crystal, space group, system, theory, remark, result
tungsten, Im-3m, "constant hydrostatic P = 8 GPa, tension ∥ [111], other σij relaxed, σ and ε referenced to the state under P alone", r2SCAN meta-GGA, -, lateral strain in the [1-10] direction at 1% elongation -0.3 %; lateral strain in the [1-10] direction at 2.5% elongation -0.7 %; lateral strain in the [1-10] direction at 5% elongation -1.5 %; lateral strain in the [1-10] direction at 7.5% elongation -2.2 %; lateral strain in the [1-10] direction at 10% elongation -2.8 %; lateral strain in the [1-10] direction at 12.5% elongation -3.4 %
gas-phase reaction MoO(OH)4 → MoO(OH)3 + OH, -, -, a collision-limit estimate on r2SCAN-D4//PBE0-D3(BJ), not checked against measurements, "log10(k∞,max/s⁻¹) at 200 °C -16.7; log10(k∞,max/s⁻¹) at 300 °C -10.6; log10(k∞,max/s⁻¹) at 400 °C -6.2"
IGZO, P2/m, "Si_Ga–N_O center, Ga and Zn ordered in rows, charge +1, spin 1/2, on the O site with 2 Ga and 2 Zn at a mean 2.03 Å, about C1 symmetry, nucleus: O with 1 Si at 1.69 Å and 3 In at 2.27 to 2.32 Å, 2.6 Å from the atom with the most spin", PBEsol on HSE06 geometries, -, a_iso(¹⁷O) -6.26 MHz; anisotropic ¹⁷O hyperfine coupling constant b (A∥ = a + 2b) -8.16 MHz; eQV_zz/h at the ¹⁷O nucleus -2.10 MHz; net unpaired spin inside the atomic Voronoi polyhedron 0.048 electrons
GaAs (space group F-43m) doped with 3.4×10²⁰ cm⁻³ Be occupying 1.56% of the Ga sublattice, -, "periodic neutral impurities, r2SCAN lattice of the undoped host, spin-orbit coupling neglected", r2SCAN meta-GGA, not checked against measurements, "band velocity renormalization v/v_undoped at the Fermi surface (corrected for Brillouin-zone folding) 0.99; Bloch character of the unfolded band at the Fermi energy 99 %; Be contribution to the band at the Fermi level 0.4 %; Fermi-surface band character from the original atom on the dopant site, before substitution 0.4 %"
4H-silicon carbide, -, "H_i–P_Si center, at the h site of Si, total magnetic moment 0 μ_B for q = +2 and 1 μ_B for q = +1, metastable configuration for q = +2", DD-r2SCAN, one charge is never the lowest (negative U); the pair isn't bound at some charges; from an extrapolated curve; such values missed their lab check, "relaxation energy in charge state +1, from the equilibrium geometry of charge state +2 1.88 eV"
methylated amorphous SiO2 with 2.8 Si-CH3/nm² and 1.4 OH/nm² (model of SiOCH), -, "reaction O-H* + SiH3Cl → O-SiH3* + HCl, supercell area 1.45 nm², p_gas = 10 Pa", transition-state theory on r2SCAN+rVV10, not checked against measurements; one patch of a glass that a learned potential made; the slab may have a lower form, Arrhenius activation energy for product desorption into the gas phase at 250 °C 0.17 eV; log10 A (s⁻¹) for desorption of the gaseous product at 250 °C 14.6; base-10 logarithm of the product desorption rate constant in s⁻¹ at 250 °C 13.0
α-AlF3 (11-20), -, "reaction Al* + 3 F* + 3 Hacac(g) → Al vacancy + Al(acac)3(g) + 3 HF(g) at a top Al atom (originally bonded to 5 F), lateral cell area of 1.39 nm²", RPBE//r2SCAN+rVV10, r2SCAN+rVV10 missed its lab check on which materials etch, "overall reaction energy, normalised to the number of atoms removed 2.03 eV"
the reaction MoCp2* + H* → Mo(Cp)* + CpH* on Mo(321), -, -, harmonic transition-state theory on RPBE//rev-vdW-DF2, "the saddle is only one stage's, and another may be higher; the barrier may be far too high, as the path may not begin at the reactant's lowest pose; DFT didn't follow the whole path; the saddle is mainly another motion than the bond's breaking", "log10 of the forward rate constant in site⁻¹ s⁻¹ at 200 °C and unit coverages -2.7; log10 of the forward rate constant in site⁻¹ s⁻¹ at 300 °C and unit coverages 0.0; log10 of the forward rate constant in site⁻¹ s⁻¹ at 400 °C and unit coverages 2.0; log10 kb (s⁻¹ per site, unit coverages) at 300 °C 4.7"
TiO2 anatase, -, "I41/amd structure, constrained to the LaNiO3 lattice in the (001) film plane", HSE06 on r2SCAN+rVV10 geometries, not checked against measurements, computed Eg 3.61 eV
a Zn vacancy with added H near the interface of amorphous HfO2 on amorphous InGaZn4O7, -, 2.2 Å into the amorphous InGaZn4O7 from interface 1, HISS, one site in one model; the passivant doesn't stay bonded at the defect; the defect moves or rebonds away from this site; includes a wider rearrangement of the stack; its depth differs with its charge; the same calculation in HSE06 missed its lab check, defect level (+2/-1) above EV of a-InGaZn4O7 1.79 eV
amorphous In-Ga-Zn oxide (In:Ga:Zn = 10:1:1), -, "In atom (bonded to 6 O; 3.35 Å from the defect) at interstitial H (charge +1; as a hydroxyl; nearest metals In at 2.6 Å, In at 2.6 Å, Ga at 2.7 Å, In at 3.1 Å and Zn at 3.2 Å)", LAK on r2SCAN geometries, "such values missed their lab check, which had only other elements; a learned potential made the glass", ¹¹⁵In quadrupolar coupling constant C_Q 160 MHz
polar orthorhombic (Pca21) Hf0.5Zr0.5O2 with La on 6.25% of the cation sites and compensating vacancies on 1.56% of the O sites, -, "biaxially strained (-3%) (001) film, single Hf15Zr15La2O63 SQS, coherent polarization reversal, O-crossing path through Pbcm (cation planes traversed)", r2SCAN meta-GGA, not checked against measurements, "switching barrier Eb 114.3 meV per formula unit; ΔE(reversed − initial), same dopant site occupancy 5.8 meV per formula unit; Ps along c (ΔP/2) 63.4 μC/cm2"
SiBr* → Br* + Si* on Si-terminated tetragonal MoSi2(112), -, -, rev-vdW-DF2, this method missed its lab check; the surface itself rearranges, "intrinsic activation energy of the surface step, from the adsorbed reactant 0.21 eV"
cyclo[CH(SiI2)CHCHCHCH] adsorbed on Ru/Si-terminated CsCl-type RuSi(110), -, -, rev-vdW-DF2, -, longest carbon-carbon bond length in the adsorbate 1.53 Å
a-Nb2O5, -, "one H2 molecule, static geometry at the minimum-energy site of one simulation cell, centre 2.46 Å from the closest atom of the guest-free glass, closest contact H···Nb = 2.46 Å", r2SCAN+rVV10, a learned potential made the glass, "highest harmonic normal-mode frequency of the gas species with the glass network fixed 4240 cm⁻¹; 2nd highest harmonic frequency of the guest (host atoms fixed) 720 cm⁻¹; 3rd highest harmonic frequency of the guest (host atoms fixed) 560 cm⁻¹; ω_harm of the guest (4th highest mode, fixed host) 350 cm⁻¹; ω_harm of the guest (5th highest mode, fixed host) 290 cm⁻¹; ω_harm of the guest (6th highest mode, fixed host) 190 cm⁻¹"
free pair of neutral calcium and scandium atoms, -, "lowest state identified, spin-unrestricted SCF", scalar-relativistic r2SCAN, -, twice the total spin projection (2S_z) at 1.8 Å 3; twice the total spin projection (2S_z) at 2 Å 3; twice the total spin projection (2S_z) at 2.2 Å 3; twice the total spin projection (2S_z) at 2.4 Å 3